DFT results

amorphous indium gallium zinc oxide with an atomic ratio of In:Ga:Zn = 10:1:1, O atom (bonded to 4 In; 3.58 Å from the defect) at interstitial H (charge +1; as a hydroxyl; nearest metals In at 2.6 Å, In at 2.7 Å, In at 2.7 Å, Ga at 2.9 Å and In at 3.0 Å) / r2SCAN (remark: such values missed their lab check; a learned potential made the glass) / quadrupole coupling C_Q of ¹⁷O -2.65 MHz / field-gradient asymmetry η 0.58
SiC in F-43m, no. 216, struck C lattice atom, bonded to 4 Si, 184-atom cell at 0 K, kicked about 3° off [-1-1-1], 3° from pointing at a bonded neighbour, on a line that passes 0.1 Å from the Si atom 1.9 Å ahead, one trajectory after a recoil of 46.9 eV / HSE06 on r2SCAN geometries (remark: not checked against measurements) / potential energy over the perfect crystal's (at the trajectory's highest frame) 38.42 eV